Computed values

DFT-HSE06 gives SrMgPdGe2 (I-4m2) a bulk modulus B0 of 70 GPa. SevenNet-l3i5 (machine-learned potential) gives La2PtPdP2 (P-6m2) a bulk modulus B0 of 108 GPa.